First-principles data

Crystal & Symmetry & System & Method & Thermopower S with 1e+18 carriers/cm³ at 600 K [uV/K] & Thermopower S with 1e+19 carriers/cm³ at 600 K [uV/K] & Thermopower S with 1e+20 carriers/cm³ at 600 K [uV/K] \\
\hline
monoclinic Na2Cd(SO4)2 (sodium cadmium sulfate) & C2/c & conduction electrons & r2SCAN + SOC & -512 & -316 & -138 \\